Computed values

r²SCAN+rVV10 shifted to the HSE06 gap run on BaPrAlSe4 (P21/m) (remark: 4f levels left out) finished: theoretical onset energy in excess of the band gap E_g = 1.08 eV, energy at which direct absorption first reaches 10 per micrometre = 3.64 eV, optical absorption coefficient for vertical transitions at a wavelength of 589 nm = 0.00 per μm, photovoltaic efficiency limit of a 0.5 μm film from direct optical transitions = 4.2 %
r²SCAN+rVV10 shifted to the HSE06 gap run on orthorhombic RbTlMoS₄ (Cmcm) finished: long-wavelength refractive index = 2.59, electronic dielectric constant = 6.72, index of refraction n for 589 nm light = 3.00, Δn (long-wavelength limit) = 0.051, birefringence at 589 nm = 0.321, energy at which direct absorption first reaches 1 per micrometre = 1.66 eV
r²SCAN+rVV10 run on monoclinic RbPa₂SbS₈ (Cm) finished: average volume of rubidium atoms by Bader partitioning = 25.2 Å3, average volume of protactinium atoms by Bader partitioning = 18.3 Å3, average volume of antimony atoms by Bader partitioning = 26.5 Å3, average volume of sulfur atoms by Bader partitioning = 26.9 Å3
r²SCAN+U run on Rb3ThU2O9 (P3m1) finished: saturation magnetisation μ_0M_s = 0.046 T
r²SCAN+U run on monoclinic CsU(PO₄)₂ (C2/m) finished: b-axis electron effective mass = 2.1 m_0, electron effective mass along a = 7.2 m_0
r2SCAN run on tetragonal Mg₅PdZn₂ (I4/mcm) finished: mean Bader charge on magnesium atoms = 1.45 e, mean Bader charge on palladium atoms = -3.36 e, mean Bader charge on zinc atoms = -1.95 e
HSE06 run on trigonal Ca₃Al₃SbSi₂O₁₄ (P321) finished: theoretical direct gap E_g^dir = 6.12 eV, theoretical electronic band gap E_g with SOC included = 5.99 eV, theoretical minimum direct band gap with spin-orbit coupling = 6.12 eV
r²SCAN+U run on monoclinic VP₂O₇ (C2/c) finished: C44 = 39.8 GPa, C55 = 48.6 GPa, C66 = 36.4 GPa, C15 = 8.2 GPa, C25 = 22.4 GPa, C35 = 15.9 GPa